First-principles data

At the PET-OMat-S (machine-learned potential) level, the (101) surface of hafnium tantalum silicide (HfTa4Si3) [I4/mcm] (film thickness 9.0 Å) shows a surface energy of 1.92 J/m2.

According to r²SCAN, intermetallic Hf5CoZn4 (110) [P4/mmm] (film thickness 9.1 Å) has a surface energy of 1.89 J/m2.

According to HSE, intermetallic CuInSn (100) [P4/nmm] (film thickness 11.2 Å) (remark: doubtful: it includes the strain energy of another functional's geometry) has a surface energy of 0.62 J/m2.

According to GGA-PBEsol, intermetallic Co2Pt2Ni3 (101) [I4/mmm] (film thickness 7.8 Å) has a surface energy of 2.44 J/m2.

According to vdW-DF3-opt2, LiCNS (010) [Pnma] (film thickness 7.3 Å) (remark: doubtful: it includes the strain energy of another functional's geometry) has a surface energy of 0.24 J/m2.

According to HSE, the (100) surface of InAlAsSb [Pmn21] (6.5 Å film) has a surface energy of 0.54 J/m2.

At the HSE level, the (001) surface of MnTiF6 [Fm-3m] (4.0 Å film) shows a surface energy of 0.34 J/m2.

At the SevenNet-l3i5 (machine-learned potential) level, the (010) surface of BaPtAuBiSb [P21/m] (7.2 Å film) shows a surface energy of 0.40 J/m2.

At the HISS level, Al6PAs5 (100) [C2] (film thickness 12.0 Å) (remark: doubtful: it includes the strain energy of another functional's geometry) shows a surface energy of 0.90 J/m2.

At the SevenNet-0 (machine-learned potential) level, the (110) surface of cobalt titanium selenide (CoTi2Se4) [C2/m] (film thickness 10.0 Å) shows a surface energy of 0.44 J/m2.

At the GGA-PBEsol level, the (100) surface of magnesium manganese copper sulfide (MgMnCu2S4) [I-42m] (film thickness 13.3 Å) shows a surface energy of 0.82 J/m2.

According to GGA-PBEsol, the (110) surface of Zr4FeAg [P4/mcc] (9.2 Å film) has a surface energy of 1.35 J/m2.

At the HISS level, intermetallic Zr5Ru4Ni (101) [P4/mmm] (film thickness 9.5 Å) (remark: doubtful: it includes the strain energy of another functional's geometry) shows a surface energy of 2.61 J/m2.

According to SCAN+rVV10, intermetallic Sr2Rh (111) [Fm-3m] (film thickness 8.3 Å) (remark: doubtful: it includes the strain energy of another functional's geometry) has a surface energy of 0.56 J/m2.

At the r2SCAN+SOC level, intermetallic PtAu3 (11-20) [R-3m] (film thickness 8.5 Å) (remark: doubtful: it includes the strain energy of another functional's geometry) shows a surface energy of 1.38 J/m2.

At the vdW-DF3-opt2 level, CrB-type scandium monosilicide (100) (film thickness 9.9 Å) (remark: doubtful: it includes the strain energy of another functional's geometry) shows a surface energy of 2.08 J/m2.